Compound	Case	Theory	Hirshfeld charge on the Cu in the first reactant [e]	I-H distance (reacting bond in the second reactant) [Å]	I-H Mayer bond order (reacting bond in the second reactant)	Hirshfeld charge on the I in the second reactant [e]
vapor-phase oxidative insertion of the acetylacetonate complex Cu(acac) into HI yielding CuH(acac)I	acac: acetylacetonate	ωB97X-D3(BJ)	0.41	1.61	0.99	-0.06